{"compound": "tetragonal Mg3BN3", "space_group": "P4/mmm", "system": "mercury incorporated on the boron sublattice, 1 of 8 replaced", "method": "PBEsol", "remark": "doubtful", "calculated largest E_g near the Fermi energy [eV]": 0.876}
{"compound": "monoclinic LiTlZnSe2", "space_group": "C2/m", "method": "MACE-MPA-0 (machine-learned potential)", "isotropic shear modulus μ (Hill approximation) [GPa]": 10.81, "polycrystalline Young's modulus (Hill) [GPa]": 27.61, "Hill-averaged Poisson ratio": 0.277, "aggregate compressional wave velocity V_P [km s⁻¹]": 2.477, "transverse sound velocity v_t of the polycrystalline aggregate [km s⁻¹]": 1.376, "Θ_D (elastic) [K]": 155.5}
{"compound": "hexagonal Zr2N2Te", "space_group": "P6_3/mmc", "system": "chlorine incorporated on the tellurium sublattice, 1 of 6 replaced", "method": "r2SCAN", "lattice parameter a [Å]": 3.702, "unit-cell edge length c [Å]": 13.99, "mean dopant-site bond length (CN = 18) [Å]": 3.381, "volumetric strain based on volume per atom [%]": -0.812}
{"compound": "HfPdCuSi2", "space_group": "I-4m2", "system": "(100) surface, 7.5 Å film", "method": "HSE06", "mean density of states in a window of roughly ±0.2 eV centred on E_F [states/eV per atom]": 0.233}